gas-phase reaction SiBr2Cl2 → SiBr2Cl + Cl; ωB97M-V//PBE0-D3(BJ) (remark: not checked against measurements); reaction enthalpy at 298 K: 450.0 kJ/mol
amorphous InGaZnO4 with 6.9 OH per nm², O atom (in C3H8AlO2; bonded to C and Al, and to Ga of the surface) of the adsorbed product of the step O-AlMe(OiPr)* + H2O → O-Al(OH)(OiPr)* + CH4 (earlier: AlMe2(OiPr) monomer binds at O-H and loses Me as CH4), coverage 0.86 per nm²; PBEsol ΔSCF on r2SCAN+rVV10 geometries (remark: its lab check passed, but had no case like this; one small patch, and a learned potential made the glass; the surface is metastable, as it has a lower form; the product may have lower forms); core-level O 1s binding energy (from the vacuum level of the adsorbate-free surface, calibrated to one measured line): 537.12 eV; core-level O 1s binding-energy shift (relative to the substrate's own line): 2.48 eV
isolated neutral Ne–Ge atom pair, lowest-energy state found, classical scattering from the repulsive branch, as a function of c.m. collision energy; scalar-relativistic ωB97M-V (remark: not checked against measurements); momentum-transfer cross section (at 100 eV): 2.72 Å²; momentum-transfer cross section (at 300 eV): 1.63 Å²; momentum-transfer cross section (at 1000 eV): 0.767 Å²; momentum-transfer cross section (at 3000 eV): 0.348 Å²
the reaction MoOI* → MoO* + I* on Mo/Si-terminated tetragonal MoSi2(110); r2SCAN+rVV10//rev-vdW-DF2 (remark: the same calculation in rev-vdW-DF2 missed its lab check; the saddle has no imaginary mode on a rigid slab); activation barrier from the adsorbed reactant: 1.61 eV
an isolated pair of neutral Sc atoms, lowest electronic state found, head-on collision, by centre-of-mass energy; scalar-relativistic CCSD(T) (remark: not checked against measurements); distance of closest approach (at 1000 eV): 0.4834 Å; distance of closest approach (at 3000 eV): 0.3211 Å
substrate-free HfO2 film with a thickness of 5 cation layers, cut parallel to the (111) plane of the polar Pca21 crystal, c as the polar axis, uptake of 3 H2O per surface in a 45 Å² cell; r2SCAN+rVV10 (remark: not checked against measurements); mean bond length of OH bound to 2 cations (at the polarization's positive face): 2.14 Å; mean Bader charge of OH bound to 2 cations (at the polarization's positive face): -0.69 e; mean bond length of OH bound to 3 cations (at the polarization's positive face): 2.32 Å; mean Bader charge of OH bound to 3 cations (at the polarization's positive face): -0.71 e; mean bond length of H2O bound to 1 cation (at the polarization's positive face): 2.32 Å; mean Bader charge of H2O bound to 1 cation (at the polarization's positive face): -0.01 e
β-Ga2O3 (C2/m) with F on 5.56% of the O sites (3.2×10²¹ cm⁻³), periodic array of neutral dopants, site beside 3 Ga (1 of them tetrahedral), at the undoped r2SCAN lattice, site symmetry m, no spin-orbit coupling; HSE06 on r2SCAN geometries (remark: not checked against measurements; another form is close in energy, and other methods may prefer it); Fermi level above the conduction band edge (undoped host with as many electrons in rigid bands): 1.933 eV; density of states at the Fermi level (undoped host with as many electrons in rigid bands): 3.4e+21 per eV per cm³
model 2 of the SiO2/Si(001) interface, interstitial H (charge +1; 1.9 Å into the Si from the interface; nearest its centre are H at 0.0 Å, Si at 1.6 Å and Si at 1.7 Å) in a stack; PBEsol on HSE06 geometries (remark: atoms' shifts narrowly missed their lab check; one small model of the interface); initial-state Si 2p binding-energy shift caused by the defect (one atom 3.8 Å from the defect's centre): 0.37 eV; initial-state Si 2p binding-energy shift caused by the defect (one atom 3.9 Å from the defect's centre): 0.46 eV; initial-state Si 2p binding-energy shift caused by the defect (one atom 4.2 Å from the defect's centre): 0.42 eV
GaN (wurtzite), B content 4.17% of cation sites, (0001) film, -2% biaxial strain, one Ga46B2N48 SQS; DFT-PBEsol (remark: the same calculation in r2SCAN+rVV10 missed its lab check); optical permittivity perpendicular to c: 5.66; optical permittivity along c: 6.04
V_O near the interface of orthorhombic Hf0.5Zr0.5O2 with its (100) face on amorphous SiO2, 0.3 Å into the orthorhombic Hf0.5Zr0.5O2 from interface 1, total charge 0, reaction: the O vacancy + H2 → 2 H on its cations; DFT (r2SCAN) (remark: one path at one site in one model; the bonds that change differ from those named; the reactants have a lower arrangement; only H's modes are counted; not checked against measurements); zero-point correction to the forward barrier (with hydrogen): -0.039 eV; zero-point correction to the forward barrier (with deuterium): -0.028 eV; zero-point correction to the reverse barrier (with hydrogen): -0.100 eV; zero-point correction to the reverse barrier (with deuterium): -0.071 eV; zero-point correction to the reaction energy (with hydrogen): 0.061 eV; zero-point correction to the reaction energy (with deuterium): 0.043 eV
m-ZrO2(001)/a-SiO2 heterostructure, model's 41 O atoms bonded to three Zr in the monoclinic ZrO2 in a stack; PBEsol on HSE06 geometries (remark: atoms' shifts narrowly missed their lab check; one small model of the interface); mean initial-state O 1s binding-energy shift (relative to the mean line inside the monoclinic ZrO2): -0.16 eV; lowest initial-state O 1s binding-energy shift (relative to the mean line inside the monoclinic ZrO2): -0.33 eV; highest initial-state O 1s binding-energy shift (relative to the mean line inside the monoclinic ZrO2): 0.06 eV
TiO2 (anatase) with mixed substitutional and interstitial Ga doping (3 in place of Ti and 1 interstitial per 16 f.u.), energetically preferred among sampled configurations, mechanically free, P1 structure, axes a ≤ b of the anatase parent cell; r2SCAN+rVV10 (remark: not checked against measurements); lattice constant a: 3.807 Å; lattice constant b: 3.823 Å; lattice constant c: 9.452 Å; volume per formula unit: 34.38 Å³; largest deviation of a cell angle from 90°: 0.1 degrees
one Cr atom on free-standing monolayer 1H-MoS2 with two S vacancies, one in each face and as close as they can be; RPBE on r2SCAN+rVV10 geometries (remark: not checked against measurements; the top is a crossing of two electronic states; assumes that the spin changes freely); barrier to pass through the sheet from where it lands: 2.80 eV
amorphous Ga2O3, O atom (bonded to 3 Ga; 2.61 Å from the defect) at an O vacancy holding one H (charge -1; as H on metal; the missing O was bonded to 3 Ga; nearest metals Ga at 1.3 Å, Ga at 1.6 Å, Ga at 2.6 Å, Ga at 3.5 Å and Ga at 3.5 Å); DFT (r2SCAN) (remark: not checked against measurements; a learned potential made the glass; metals trap two of the electrons, and in HSE06 such forms are almost never as stable as charge +1; without the cell's charged background, about 0.2 eV higher per unit of positive charge; with the core hole its sign may differ); initial-state O 1s binding-energy shift (relative to its element's mean in the defect-free film): -0.14 eV; initial-state O 1s binding-energy shift (relative to the same atom without the defect): -0.16 eV
SiHSiH* dissociation to 2 SiH* on Ru(10-15); rev-vdW-DF2; Si-Si distance in the transition state (breaking bond): 4.06 Å; magnitude of the transition state's imaginary frequency (rigid slab): 119 cm-1; net Bader charge on the adsorbate in the transition state: 0.53 e; zero-point correction to the forward barrier: -0.06 eV
SiH2Cl2 adsorbed on bare β-Si3N4(0001), coverage 0.67 per nm², reacted: split into SiH2Cl (on N and Si) and Cl (on Si), 1 Si-Cl bond opened; RPBE-D3//r2SCAN+rVV10 (remark: not checked against measurements; the surface is metastable, as it has a lower form; other products may be lower); reactive adsorption energy from the gas (negative if exothermic): -3.48 eV
Al2O3 bulk phase (R-3c), etch reaction 1/2 Al2O3(s) + 3 Hacnac(g) → Al(acnac)3(g) + 1.5 H2O(g) (acnac = 4-iminopent-2-en-2-olate); ωB97M-V//r2SCAN+rVV10 (remark: only r2SCAN+rVV10 has a lab check's verdict); overall reaction energy per atom removed: 0.47 eV
Re(0001) at a terrace loading of 8.6 F/nm², etch step *ReF3 + *F → ReF4(g) (the Re is an adatom, and takes F from the terrace), in-plane supercell area: 1.05 nm2; transition-state theory on r2SCAN+rVV10 (remark: not checked against measurements; the products lie above the transition state); log10 of the rate constant of crossing the barrier in s⁻¹ (25 °C): 5.3; log10 of the rate constant of crossing the barrier in s⁻¹ (250 °C): 8.6; log10 of the rate constant of crossing the barrier in s⁻¹ (600 °C): 10.3
a 3-atom Ag cluster on Si(111), with one H on each top Si atom, lowest heaped or upright form; r2SCAN+rVV10; shortest Ag-Ag distance within the cluster: 2.63 Å; shortest distance to a surface H atom: 1.96 Å; net Bader charge on the cluster: 0.35 e; net Hirshfeld spin moment on the cluster: 0.0 μB; adhesion energy against the free cluster frozen in this shape (positive if bound): 1.48 eV
amorphous SiO2 film surface with an areal OH density of 4.1/nm², MoOCl4 adsorbed on a full inhibitor layer of trimethoxy(propyl)silane (bound by Si(nPr)(OMe)3 + H* → SiC5H13O2* + CH4O; 2.8 per nm²), less one molecule per cell,, 1.45 nm² periodic slab, gas held at 10 Pa; transition-state theory on rev-vdW-DF2//r2SCAN+rVV10 (remark: not checked against measurements; one patch of a glass that a learned potential made; the slab has a lower form; with estimated vibrations); log10 of the equilibrium fractional coverage by the intact molecule, ignoring reactions (400 °C): -7.1
the gas-phase dissociative ionization e⁻ + ZrOF2 → ZrOF⁺ + F + 2 e⁻; CCSD(T)//ωB97X-D3(BJ) (remark: not checked against measurements); thermochemical threshold energy at 0 K: 13.68 eV
Si3N4/Si(001) interface with a nearby nitrogen vacancy, z = 3.2 Å into a-Si3N4 (z = 0 at interface 1), bonding neighbors: 3 Si; hybrid DFT (HSE06) (remark: one site in one model; a metastable level; the defect moves or rebonds away from this site; this method missed its lab check); transition level above valence band of Si (0/-1): 0.45 eV; transition level below conduction band of Si (0/-1): 0.68 eV; transition level above valence band of amorphous Si3N4 (0/-1): 1.89 eV; transition level below conduction band of amorphous Si3N4 (0/-1): 2.56 eV
substrate-free ZrO2 film with a thickness of 8 cation layers, cut parallel to the (101) plane of the polar Pca21 crystal, c as the polar axis, 2 O removed from each side per 37 Å² cell, 2 F added for every O removed; r2SCAN+rVV10 (remark: not checked against measurements; it may have no barrier to the lower form; only metastable); effective coordination number in cation layer 7 (counted from the polarization's positive face): 6.8; effective coordination number in cation layer 8 (counted from the polarization's positive face): 5.3
an isolated pair of neutral Ge and In atoms, lowest electronic state found, spin-unrestricted; scalar-relativistic r2SCAN (remark: the basis may hold a barely bound electron too tightly); net number of unpaired spins (0.45 Å apart): 1
rupture of the Ge–H bond in GeF3-H on reaction with F⁻ in aqueous medium, extra explicit H2O: 3, etchant: 1 M, path: second alternative to the lowest found, mechanism: associative; LC-ωPBE-D3(BJ)/SMD//B3LYP-D4 (remark: this method missed its lab check; rough, as a constrained structure stands in for a saddle; ωB97M-V's barriers for Ge and SiGe are far above those from measured etch rates); Gibbs energy barrier at 25 °C (largest rise from the reactants or any minimum reached first): 96.1 kJ/mol
O₂Ge≡Ge• centre near the GeO2/Ge(001) interface, model 2, 1.1 Å into the amorphous GeO2 from interface 1, total charge 0, reaction: Ge• + HF → Ge-F + H; hybrid DFT (HSE06) (remark: one path at one site in one model; a route with other bond changes is lower; an end point may not be fully relaxed; more than one step, with one saddle converged; not checked against measurements); reverse barrier: 0.74 eV
gaseous Si(NHEt)(NMe2)3; PBE0-D3(BJ); shortest Si-N distance (centre to ligand): 1.716 Å; longest Si-N distance (centre to ligand): 1.720 Å; intrinsic atomic orbital charge on the central Si: 1.49 e; Bader charge on the central Si: 3.16 e
the aqueous equilibrium [Fe(NH3)3(H2O)3]³⁺ ⇌ [Fe(NH3)3(OH)(H2O)2]²⁺ + H⁺; PBE0-D3(BJ)/SMD//B3LYP-D4 with 12 explicit outer waters (remark: the same calculation in ωB97M-V/SMD missed its lab check; the method's mean absolute error on like measurements is 2.2 log units); pKa at 25 °C: 0.2
uncovered (111) face of rhodium, P atom (in HP; bonded to H, and to 3 Rh of the surface) of reacted PH3 (split into HP (on Rh) and 2 × H (on Rh)), adsorbed at a surface density of 1.01 × 10¹⁴ per cm²; PBEsol ΔSCF on r2SCAN+rVV10 geometries (remark: its lab check passed, but had no case like this; other products may be lower); core-level P 2p3/2 binding energy (from the Fermi level, calibrated to one measured line): 129.41 eV
surface reaction AlH2(N(CH3)2)(ads) → AlH2(ads) + N(CH3)2(ads) on Mo(110); harmonic transition-state theory on optB88-vdW//rev-vdW-DF2 (remark: the same calculation in rev-vdW-DF2 missed its lab check on barriers); log10 of the forward rate constant in s⁻¹ (200 °C): 8.7; log10 of the forward rate constant in s⁻¹ (300 °C): 9.5; log10 of the forward rate constant in s⁻¹ (400 °C): 10.0; log10 of the backward rate constant in s⁻¹ (300 °C, per site at unit coverages): 7.9; log10 of the reaction probability per collision from the gas (300 °C): 0.0
In-Ga-O in the amorphous phase (In:Ga at. ratio 3:1), O atom (bonded to 4 In; 3.29 Å from the defect) at an O vacancy holding two H (charge +2; as one H on metal and a hydroxyl; the missing O was bonded to 3 In; nearest metals In at 1.8 Å, In at 2.2 Å, In at 2.3 Å, In at 3.7 Å and In at 3.7 Å); DFT (r2SCAN) (remark: such values missed their lab check; a learned potential made the glass); quadrupole coupling C_Q of ¹⁷O: 2.16 MHz; field-gradient asymmetry η: 0.72
Cl⁺ fragment ion production via e⁻ + SeOCl → SeO + Cl⁺ + 2e⁻ in the gas phase; PBE0-D3(BJ)//ωB97X-D3(BJ) (remark: not checked against measurements); thermochemical threshold energy at 0 K: 15.35 eV